Simulation summary

When the reaction O-AlMe2* + iPrOH → O-AlMe(OiPr)* + CH4 (co-reactant's ligand exchange; following O-H* + AlMe3 → O-AlMe2* + CH4; the grafted Al is bonded to one O and one OH of the surface) on low-cristobalite SiO$_{2}$(101) carrying 4.9 single (Q³) SiOH groups per 100 Å² (cell area 1.63 nm²) is calculated with HSE06-D3(BJ)//r²SCAN+rVV10 with a ωB97M-V cluster correction (remark: r2SCAN+rVV10 missed its lab check on barriers), the activation barrier (from the adsorbed state) is 1.04 eV, the transition-state energy (relative to the separated reactants) is -0.02 eV and the reverse barrier (from the adsorbed products) is 1.37 eV.
When the etch step (*Ge)(*GeH)2Ge(CH3) + H2O(g) → (*Ge)(*GeH)Ge(CH3)(OH) + *GeH2 (H2O breaking the Ge-Ge chain bond) on Ge(110) with a single hydrogen atom chemisorbed on each first-layer germanium atom (cell area 1.36 nm²) is calculated with rev-vdW-DF2//r²SCAN+rVV10 (remark: r2SCAN+rVV10 missed its lab check on barriers; a higher saddle may lie on the way; the saddle covers only part of the step), the activation barrier (from the adsorbed state) is 2.29 eV, the transition-state energy (relative to the separated reactants) is 2.11 eV and the reverse barrier is 0.66 eV.